DFT results

crystal, symmetry, method, remark, alloy formation enthalpy from the R3m parent compounds Sc2Rh3Sn2 and Sc2Co3Sn2 [meV atom⁻¹]
Sc-Co-Rh-Sn compound Sc2Co2RhSn2, Cm, DFT (LDA), doubtful: it includes the strain energy of another functional's geometry, 7.109